We ran PBEsol (partly with r²SCAN force constants) + T-matrix and Boltzmann transport on Cl_i in zinc blende boron monophosphide (N_defect = 1e20 cm^-3, charge state +1, free-carrier scattering omitted) (remark: the same calculation in r2SCAN missed its lab check on dopants that give free carriers; from a small supercell, whose images affect the defect strongly) and found that its κ_lat(200 K) is 303 W/(m·K), its κ_lat(400 K) is 147 W/(m·K) and its κ_lat(600 K) is 105 W/(m·K). We ran r²SCAN on an In atom (bonded to 6 O; 3.41 Å from the defect) at interstitial H (charge -1; as H on metal; nearest metals In at 1.8 Å, In at 2.0 Å, In at 3.0 Å, In at 3.4 Å and Ga at 3.5 Å) in indium gallium oxide (amorphous, 2 In per 1 Ga) (remark: such values missed their lab check, which had only other elements; a learned potential made the glass; usually not the lowest form at this charge; includes a lasting rearrangement of the glass) and found that its ¹¹⁵In quadrupole coupling C_Q (eQV_zz/h) is -165 MHz and its ηQ is 0.35. When the aqueous cleavage of the Zn-O bond of Zn(OH)(H2O)2-OGa(OH)2(H2O) (a cluster model of an oxide of In, Ga, Zn or Sn, such as IGZO or ITO) by water (3 further explicit waters, in pure water, hydrolysis) is calculated with r²SCAN-D4/SMD//B3LYP-D4 (remark: this method missed its lab check; includes the metal's uptake of water; the metal may hold too few waters; forms with a further bridge, which can be much lower, were left out), the Gibbs energy ΔG of the post-reactive complex relative to the reactants at infinite separation (25 °C) is -5.4 kJ/mol. When H in place of one Si atom 3.3 Å below the Ni/Si-terminated NiSi(010) surface (axes b < a < c, H sits at the side of the vacancy, whose formation is included) is calculated with RPBE on rescaled rev-vdW-DF2 geometries (remark: the same calculation in rev-vdW-DF2 missed its lab check on pure metals), the substitution energy of H for Si, H from gaseous ½ H2, Si returned to solid Si is 1.60 eV and the segregation energy relative to the equivalent site 5.0 Å below the surface (negative if this site is favored) is 0.07 eV.